Simulation summary

Cd substituting for Al (next to 4 Pt) in Pt2CuAl3 in P-4m2 (1 in 12) was studied in HSE06 hybrid DFT, where its DOS near EF (about ±0.4 eV) equals 0.319 states/eV per atom.

Within DFT (PBEsol), Ca substituting for Sc (site 2 of 2) in ScInN2 in P3m1 (1 in 8) is found to have a net spin magnetic moment per cell of 0.944 μ_B and a maximum site-projected spin moment of 0.148 μ_B.

A neutral vacant Se site (next to 2 Bi, 3 In and 1 La) in BiIn2LaSe4 in P2/m (32-atom supercell, referenced to the pure elements) was studied in r²SCAN+SOC (remark: doubtful: it includes the strain energy of another functional's geometry), where its formation energy E_f equals 1.81 eV.

A neutral vacant Sn site in Al2SnTe in I-42d (32-atom supercell, referenced to the pure elements) was studied in vdW-DF3-opt1 (remark: doubtful: it includes the strain energy of another functional's geometry), where its formation energy E_f equals 2.44 eV.

A Zr dopant on a Ti site in Cu3Au-type Pt3Ti (12.5% Zr doping) was studied in r2SCAN meta-GGA, where its DOS near EF (about ±0.4 eV) equals 0.578 states/eV per atom.

The (11-20) facet of LaMg2Sn2Zn2 in R-3m (film thickness 4.7 Å) was studied in DFT (PBEsol), where its workfunction equals 3.78 eV.

Within DFT-LDA, a Ge dopant on a Sb site (4-fold site) in Ca2IrNi4Sb3 in C222 (1/9 substitution) is found to have a DOS near EF (about ±0.4 eV) of 0.859 states/eV per atom.

Within HSE06 hybrid DFT, the (11-20) facet of NSc2 in R-3m (film thickness 9.6 Å) is found to have a theoretical bandgap of 0.00 eV.

Within DFT (PBEsol), the (0001) facet of Al3Cr in P63/mmc (film thickness 6.8 Å) is found to have a specific surface energy of 1.20 J/m^2.

Within HISS+SOC, the (010) facet of ordered Cs0.4Li0.6Br in C2/m (film thickness 4.3 Å) is found to have an electron affinity (EA) of 1.61 eV.

Within DSH, a P dopant on a S site in CuFSSr in P4/nmm (1/8 substitution) (remark: doubtful) is found to have a net spin magnetic moment per cell of 1 μ_B.

The (010) facet of Bi2ClS4Sc in C2/m (film thickness 9.8 Å) was studied in HISS, where its E_vac − E_VBM equals 6.63 eV.